the gas-phase dissociation GeH2(SiH3)⁺ → GeH(SiH3)⁺ (rearranged) + H
functional: ωB97M-V//ωB97X-D3(BJ)
remark: not checked against measurements
ΔE_diss(0 K): 2.99 eV

gaseous Ru(CO)2(PH3)⁻, doublet, anion of: dicarbonyl(phosphine)ruthenium
functional: ωB97X-D3(BJ)
ZPVE: 1.173 eV